CsRbAu<sub>2</sub> [Fm-3m] by rev-vdW-DF2 → heat of formation -0.3 eV/atom
EuScCu<sub>12</sub>As<sub>7</sub> [P-6] by PBE+U → heat of formation -0.2 eV/atom
InAlSb<sub>2</sub> [P-4m2] by revTPSS → calculated E<sub>gap</sub> 0.7 eV
PbSnSe<sub>2</sub> [R-3m] by PBE (remark: without LO-TO splitting) → highest optical phonon frequency at Γ 137 cm-1
Mo<sub>4</sub>S<sub>3</sub>Se<sub>4</sub>Te [Pm], -0.5% uniaxial strain along [010] by HSE06@PBE → calculated E<sub>g</sub>^dir 1.555 eV
HfTiO<sub>4</sub> [I4<sub>1</sub>/amd] by PBE → density 6.517 g/cm3, average nearest-neighbor distance ⟨d<sub>NN</sub>⟩ 1.860 Å, lattice constant a 6.797 Å, c lattice constant 6.405 Å, average distance from the Ti site to its 4 nearest neighbors 1.810 Å [observed: HfTiO4 (Pbcn): density = 7.21 g/cm³]
VPtSSe<sub>3</sub> [P3m1], -1.6% biaxial strain in the (0001) plane by PBE+D3(BJ) → volume 19 Å3/atom
SnGe<sub>4</sub>Si [P3m1], -2.25% biaxial strain in the (11-20) plane by GFN1-xTB (tight binding) → lowest ω<sub>opt</sub>(Γ) (< 0 if imaginary) 30.69 cm-1
ZrPtSe2Te2, sheet, -1.5% biaxial strain in its plane by WC (remark: doubtful) → ionization potential (IP) 4.6 eV
B<sub>6</sub>AlSb<sub>7</sub> [Cm], +2.4% uniaxial strain along [100] by PBE → energy relative to the unstrained structure 4.960 meV atom⁻¹, uniaxial stress (tension positive) 3.374 GPa
14H-SiC [P3m1], -0.8% biaxial strain in the (0001) plane by PBE+D3(BJ) → harmonic mean of the directional hole effective masses 0.745 mₑ [observed: unstrained SiC (phase not stated): hole mass = 1 m_e (mean value)]
Co2SiGe [P4/mmm], -1% uniaxial strain along [110] by LDA (VWN) → magnetization M 0.2 Bohr magnetons per atom
TaNb<sub>3</sub>C<sub>2</sub>N<sub>2</sub> [Cm], +2% uniaxial strain along [010] by LDA → maximum distance from C to its first-shell neighbors 2.158 Å, mean transverse strain ε<sub>trans</sub> -0.826 %
Fe<sub>3</sub>Co<sub>2</sub>Pt [P4/mmm] by WC → average DOS within approximately ±0.2 eV of the Fermi level 0.680 states/eV per atom, degree of spin polarisation around E<sub>F</sub> -54.03 %, maximum local spin moment 2.822 Bohr magnetons
Na<sub>6</sub>MnV<sub>2</sub>F<sub>18</sub> [P1] by r²SCAN → magnetization M 0.2 Bohr magnetons per atom
sc As by MS2 → mean magnitude of the group velocity on the Fermi surface 16.40 10⁵ m/s